Calculated properties

crystal	symmetry	functional	net moment with spins free to turn [μB per formula unit]
Rh₃FeNa₂O₇	No. 194	r2SCAN+U, by a search for non-collinear orders	0.00
FeCsO₂	No. 4	r2SCAN, by a search for non-collinear orders	0.00
Ba2CoFe2O7	P-421m	r2SCAN+U, by a search for non-collinear orders	2.91